{"compound": "Na5NpO6", "space_group": "C2/m", "method": "r2SCAN meta-GGA", "bulk over shear modulus": 1.55, "longitudinal sound speed [km/s]": 4.81, "transverse sound speed [km/s]": 2.83, "mean sound speed [km/s]": 3.14, "Debye temperature [K]": 399, "minimum lattice thermal conductivity [W/(m K)]": 1.1}
{"compound": "Y2Cu3", "space_group": "Cmcm", "method": "r2SCAN meta-GGA", "wavelength (dip in reflectance) [nm]": 450, "reflectance (dip in reflectance) [%]": 41}